crystal	space group	case	method	remark	Fermi-contact hyperfine coupling a for silicon-29 [MHz]	axial component b of the ²⁹Si hyperfine tensor (A∥ = a + 2b) [MHz]
diamond cubic silicon	Fd3̄m, No. 227	complex formed by a substitutional Sb dopant and a C interstitial defect, charge 0, spin 1/2, about Cs symmetry, nucleus: Si with 3 Si at 2.35 to 2.37 Å and 1 Sb at 2.66 Å, 5.86 Å from the atom with the most spin	r2SCAN on HSE06 geometries	the isotropic part lacks core polarization	-99.8	-11.2
β-silicon nitride	-	Sb replacing N, charge -3, spin 1/2, on the N site with 3 Si at a mean 1.74 Å, about C1 symmetry, nucleus: Si with 2 N at 1.78 to 1.79 Å, 1 Sb at 2.39 Å and 1 Si at 2.40 Å, 2.39 Å from the atom with the most spin	PBEsol on HSE06 geometries	this charge is never the stable one; the isotropic part lacks core polarization	-114	-6.39
4H-SiC	P63mc	As on Si's site next to a vacancy of Si, 4H polytype, charge -1, spin 1, on the quasi-cubic site of Si and the quasi-cubic site of Si, about C1 symmetry, nucleus: Si with 4 C at 1.84 to 1.90 Å, 1.84 Å from the atom with the most spin	r2SCAN on HSE06 geometries	the isotropic part lacks core polarization	14.5	-0.69
alpha-quartz silicon dioxide	-	B replacing Si, charge 0, spin 1/2, about C1 symmetry, nucleus: Si with 4 O at 1.61 Å, 4.14 Å from the atom with the most spin	DD-PBE0 on HSE06 geometries	the isotropic part lacks core polarization	-0.72	-0.32